Crystal  Space group  Functional  Mobility of holes at 900 K by AMSET [cm²/(V s)]  Peak power factor with holes at 900 K by AMSET [μW/(cm K²)]  Seebeck coefficient with 10¹⁹ holes per cm³ at 900 K by AMSET [μV/K]  Peak figure of merit with holes at 900 K for an assumed lattice  Mobility of holes at 900 K by AMSET along the second-best axis [cm²/(V s)]  Rate at which polar phonons scatter holes in the pure crystal at 900 K [per ps]
ordered Mg0.25Zn0.75O  Cm, monoclinic  AMSET without the carriers' screening of phonons (r²SCAN's bands fitted to HSE06's, with spin-orbit coupling)  1  6.5  602  0.48  1  625.1
TiGeO4  Cmmm  AMSET without the carriers' screening of phonons (r²SCAN's bands fitted to HSE06's, with spin-orbit coupling)  1  2.8  467  0.20  2  645.4